When CCHCH₂CHCCHCH₂CO* + O* -> CCHCH₂CHCCCH₂CO* + OH* on Ir (111) is calculated with RPBE//rev-vdW-DF2 (remark: the barrier may be too low, as DFT didn't follow the whole path), the activation energy relative to the separately adsorbed reactants is 1.25 eV.
When P2 adsorbed on Rh(211) is calculated with rev-vdW-DF2 (remark: a pose with a barely broken bond is lower; some starts fell apart, so it may be short-lived), the net Bader charge of the adsorbate is 0.20 e, the adsorbate-induced work function change, one adsorbate per 1.07 nm² is 0.00 eV and the highest unscaled harmonic adsorbate frequency ω_max is 338 cm-1.
When a Zn atom (bonded to 4 O; 3.86 Å from the defect) at an O vacancy (charge +2; the missing O was bonded to 3 In and 1 Ga; nearest metals In at 2.4 Å, In at 2.6 Å, Ga at 2.7 Å, In at 3.0 Å and Zn at 3.6 Å) in amorphous InGaZnO₄ with a low mass density of 4.75 g cm⁻³ is calculated with r2SCAN (remark: such values missed their lab check; a learned potential made the glass; the structure isn't a minimum in HSE06; includes a lasting rearrangement of the glass), the nuclear quadrupole coupling constant C_Q of ⁶⁷Zn is -22.6 MHz and the quadrupolar asymmetry is 0.75.
We ran PBE0-D3(BJ) on the gas-phase reaction MoCp(allyl)(CO)2 → MoCp(allyl)(CO) + CO (remark: this method missed its lab check; a ground state's spin is unsure) and found that its bond strength as the dissociation enthalpy at T = 298 K is 221.3 kJ mol⁻¹ and its ΔS of reaction at T = 298 K and p = 1 bar is 161 J/(mol K).
We ran r2SCAN-D4/SMD//B3LYP-D4 with no outer waters on the aqueous half-reaction [MoF(OH)3(H2O)2] + H⁺ + e⁻ ⇌ [MoF(OH)2(H2O)3] (remark: the same calculation in ωB97M-V/SMD missed its lab check; the method's mean absolute error on like measurements is 0.26 V) and found that its standard reduction potential vs. SHE is -0.65 V.
We ran transition-state theory on rev-vdW-DF2//r2SCAN+rVV10 on the reaction O-H* + Hf(NEtMe)4 → O-Hf(NEtMe)3* + HNEtMe (Hf(NEtMe)4 = tetrakis(ethylmethylamido)hafnium) at a full inhibitor layer of trimethoxy(propyl)silane (bound by Si(nPr)(OMe)3 + H* → SiC5H13O2* + CH4O; 2.8 per nm²), less one molecule per cell, on amorphous SiO₂ with 4.1 OH/nm² (1.45 nm² surface unit cell, gas-phase pressure of 10 Pa) (remark: not checked against measurements; from a constrained structure, not a true saddle; one patch of a glass that a learned potential made; the slab has a lower form; with estimated vibrations) and found that its log10 of the rate constant of the reverse reaction in s⁻¹ at 250 °C is 7.9 and its log10 of the reaction probability per surface collision at 250 °C is -5.5.
When a slab model of the orthorhombic Pca21 HfO₂ (100) surface (free-standing, 6 cation layers) (polar c axis, 1 NH substituting for O per face in a 25 Å² surface cell) is calculated with r2SCAN on r2SCAN+rVV10 geometries (remark: not checked against measurements), the surface energy γ (mean of both faces, relative to the crystal and free NH3 and H2O at 0 K) is 2.37 J/m2, the E_rel w.r.t. bulk monoclinic P21/c, NH₃(g) and H₂O(g) at 0 K is 684.9 meV per cation, the polymorph energy of the bulk from which the slab was cut, measured from the monoclinic (P21/c) bulk is 61.7 meV per cation and the E(products) − E(reactants) per O replaced by NH when the bare slab reacts with NH₃ and liberates H₂O is 1.056 eV.
We ran ωB97X-D3(BJ) on gaseous XeF⁻ (singlet, in loosely held pieces, anion of: xenon monofluoride) and found that its Hirshfeld atomic charge of Xe is -0.11 e and its Hirshfeld atomic charge of F is -0.89 e.
When a Cl atom (bonded to Mo; one of 2 alike) of gaseous dichlorodioxomolybdenum (MoO2Cl2) (isolated molecule) is calculated with r2SCAN on r2SCAN+rVV10 geometries, the ground-state partial charge on Cl from Bader analysis is -0.47 e and the final-state partial charge on Cl from Bader analysis, including the charge of the core hole is 0.16 e.
When C interstitial near SiO₂ on polar-face 4H-SiC (4H-SiC(0001̄)/a-SiO₂, C face, interface 2, 2.2 Å into a-SiO₂, with 2 O + 1 Si nearest neighbours in charge state +2 and 1 O + 2 Si in charge state -2) is calculated with HSE06 (remark: one site in one model; a metastable level; includes a wider rearrangement of the stack; this method missed its lab check), the +1/0 trap level above the valence band edge of amorphous SiO₂ is 2.95 eV and the E_C − E_t (+1/0, a-SiO₂) is 4.52 eV.
We ran RPBE//rev-vdW-DF2 on the MoO₂Cl adsorbate on Mo(111) (remark: the same calculation in rev-vdW-DF2 missed its lab check) and found that its energy of adsorption (negative = exothermic) is -5.34 eV and its formation energy referenced to solid Mo and gas-phase HCl, H₂O and H₂ is -4.04 eV.
When the etch step (*Ge)(*GeH)(*Si)Si(OH) + H2O(g) + H2O(g) → (*Ge)(*GeH)Si(OH)2 + *SiH + H2O(g) (H2O breaking the Si-Si back bond, with a second H2O as the proton's relay) on Si₀.₅Ge₀.₅(100)-2×1 with one H saturating the dangling bond of each dimer atom (reactant geometry at Si: r(Si–O) = 1.66, r(Si–Si) = 2.36, r(Si–Ge) = 2.41 and 2.47 Å, scissile bond 2.36 Å, A_cell = 1.22 nm²) is calculated with r2SCAN+rVV10 (remark: one random arrangement of the alloy), the newly formed Si–O bond distance in the product state is 1.65 Å and the newly formed Si–H bond distance in the product state is 1.49 Å.
We ran HSE06 ΔSCF on r2SCAN geometries on a Ga atom (neighbours O at 1.84, 1.86, 1.86 and 1.89 Å; nearest metal Ga at 3.00 Å) in amorphous In-Ga oxide (In:Ga = 1:5) (defect-free, quenched sample 2) (remark: not checked against measurements; a learned potential made the glass) and found that its ΔBE(Ga 2p) relative to the Ga mean in the defect-free film is 0.14 eV.
When the band of the rock of SiH2 bonded to Ge and Si (mixed with the rock of SiH3 bonded to Si; one mode per cell) at the reacting site after the step Si2H6(g) → Si2H5* + H* (at neighbouring atoms of two dimers in one row (bare Ge and bare Ge)) on bare germanium (001) surface with a 2×1 reconstruction (simulation cell of 2.6 nm²) is calculated with rev-vdW-DF2 (remark: not checked against measurements; the product may have lower forms), the absolute IR intensity A per cell (E-field perpendicular to the surface) is 0.1 km/mol.
When [ZrF(OH)(H₂O)₆]²⁺ + HF ⇌ [ZrF₂(H₂O)₆]²⁺ + H₂O in water is calculated with r2SCAN-D4/SMD//B3LYP-D4 with no outer waters (remark: not checked against measurements, and ωB97M-V/SMD's mean absolute error on binding constants is 8.1 log units), the log K at 25 °C is 9.8.
When the (314̄1) twin in WC-type TaN is calculated with r2SCAN, the minimum N-N separation is 2.74 Å, the d_min(N-Ta) is 2.05 Å and the minimum Ta-Ta separation is 2.66 Å.